According to r²SCAN+rVV10, MnPt3Cu [Cmcm] (remark: not the ground state) has a density of states within about 0.2 eV of the Fermi level of 0.708 states/eV per atom, a spin polarisation near the Fermi level of 16.69 % and a largest spin moment on one atom of 4.042 μB.